Computed values

## bare Mo(110), ordered monolayer of the thiol C10H5F17S (R-SH → RS* + ½ H2, R = 1H,1H,2H,2H-perfluorodecyl), 2.38 molecules per nm², 1 per cell
optB88-vdW on rev-vdW-DF2 geometries results
remark: not checked against measurements; noisy by about 0.05 eV
work function of the uncoated surface: 4.85 eV

## unmodified copper (100), ordered monolayer of the thiol C10H5F17S (R-SH → RS* + ½ H2, R = 1H,1H,2H,2H-perfluorodecyl), molecular coverage 2.63 nm⁻², 1 per periodic cell
optB88-vdW on rev-vdW-DF2 geometries results
remark: not checked against measurements; noisy by about 0.05 eV
work function of the uncoated surface: 4.83 eV